rearranged configuration of F-bearing a-HfO2 after F-for-O substitution (0.8 O nm⁻², 2 F per O), reaction O(surface) + F2(g) → 2 F(surface) + 1/2 O2(g), surface unit cell of 1.20 nm² / RPBE//r²SCAN+rVV10 (remark: not checked against measurements; one patch of a glass that a learned potential made) / mean reaction energy (from zero up to this coverage) -3.71 eV